## tetragonal ruthenia (space group P4₂/mnm), one Ar atom captured by the O monovacancy, 3 Ru and 9 O around the argon atom
r2SCAN results
remark: run without spin, though r2SCAN would give the crystal moments
closest Ar-Ru contact: 2.23 Å
closest Ar-O contact: 2.60 Å
off-centre distance of argon from the closest ideal oxygen site (vacated): 0.09 Å

## cubic ruthenium monosilicide (space group Pm3̄m), interstitial argon atom, ground-state site, kick-out geometry with Ar on the Si site, Ar neighbors: 8 Ru and 7 Si, matrix Si shifted off-lattice
r2SCAN results
closest Ar-Ru contact: 2.70 Å
closest Ar-Si contact: 2.92 Å
off-centre distance of argon from the closest ideal silicon site (vacated): 0.08 Å